First-principles data

Crystal  System  Method  Remark  E_seg^FS (substitutional site in bulk Mo → most stable site on either fracture surface, negative = bound) [eV]
Nb at the Σ11 (332)[1-10] symmetric tilt grain boundary in bcc Mo  one solute atom per 0.93 nm²  r2SCAN meta-GGA  not checked against measurements  -0.19